First-principles data

Ti2Nb6GaB7 in Fmm2, orthorhombic, intermediate defect pair by r2SCAN => density of states within about 0.4 eV of the Fermi level 0.292 states/eV per atom, interaction energy of the pair (negative for attraction) -0.261 eV